cubic barium titanate, biaxially strained by +1.5% in the (001) plane
functional: GW (G0W0 from LDA)
calculated E_g (direct): 3.172 eV
observed: unstrained BaTiO3 (Pm-3m): band gap = 3.41 eV (thermal gap from high-temperature equilibrium conductivity (above 600 C), conductivity minimum vs PO2)